Simulation summary

compound  functional  remark  result
Mo(110): cyclo[C(CH3)CH2CH2CH2CH2CH]* → cyclo[C(CH3)CH2CH2CH2CHCH]* + H*  rev-vdW-DF2  this method missed its lab check  activation energy from the adsorbed reactant 0.15 eV; E_TS − E(gas-phase reactant) -1.37 eV
the reaction SiH(CH3)3* → SiH(CH3)2* + CH3* on Ru(0001)  rev-vdW-DF2  this method missed its lab check; it probably has a faster way to split  activation energy from the adsorbed reactant 0.74 eV; E_TS − E(gas-phase reactant) 0.31 eV
CH2CHCH(ads) → CHCHCH(ads) + H(ads) on Si-terminated tetragonal MoSi2(112)  rev-vdW-DF2  this method missed its lab check  activation energy from the adsorbed reactant 1.42 eV
the reaction Al(N(CH3)2)Br2* → Al(N(CH3)2)Br* + Br* on Al-terminated Al3Ti(110)  optB88-vdW//rev-vdW-DF2  the same calculation in rev-vdW-DF2 missed its lab check  activation energy from the adsorbed reactant 0.16 eV; E_TS − E(gas-phase reactant) -2.41 eV
SiI2OCH(CH2N(CH3)2)(CH3)* + I* formation from SiI3OCH(CH2N(CH3)2)(CH3)* on (111)-oriented, Ni/Si-terminated NiSi  optB88-vdW//rev-vdW-DF2  the same calculation in rev-vdW-DF2 missed its lab check; it probably has a faster way to split  activation energy from the adsorbed reactant 0.26 eV; E_TS − E(gas-phase reactant) -1.67 eV
SiN(CH3)2(a) → N(CH3)2(a) + Si(a) on the W(110) facet  rev-vdW-DF2  this method missed its lab check  activation energy from the adsorbed reactant 0.45 eV
CH3CH2CH2(a) → CH3CHCH2(a) + H(a) on the Ir(211) facet  r2SCAN+rVV10//rev-vdW-DF2  the same calculation in rev-vdW-DF2 missed its lab check  activation energy from the adsorbed reactant 0.16 eV
CH3CH2CH2CH(ads) → CH3CH2CH2C(ads) + H(ads) on Si-terminated CoSi2(111)  optB88-vdW//rev-vdW-DF2  the same calculation in rev-vdW-DF2 missed its lab check  activation energy from the adsorbed reactant 1.42 eV